Computed values

According to transition-state theory on r2SCAN+rVV10 (no better than guessing on published processes), the initial uptake of bis(ethylbenzene)molybdenum after the inhibitor acetylacetone (enol) (100 Pa; a layer with a one-molecule gap in each cell wherever it stays) on clean Mo(110) vs. a-Si3N4 bearing 4.3 NH2/nm² and 4.3 NH/nm² (precursor pressure of 10 Pa) (remark: this method missed its lab check on sticking probabilities; first steps on ideal surfaces, not a film's selectivity; one patch of a glass that a learned potential made; the slab has a lower form; this approach missed its lab check on selectivity; uptake on Mo(110) may be too high; uptake on Si3N4 is rough) has a log10 of the relative uptake rate on Mo(110) versus Si3N4 at 150 °C of 15.1, a log10 of the relative uptake rate on Mo(110) versus Si3N4 at 250 °C of 12.3 and a log10 of the relative uptake rate on Mo(110) versus Si3N4 at 350 °C of 10.5.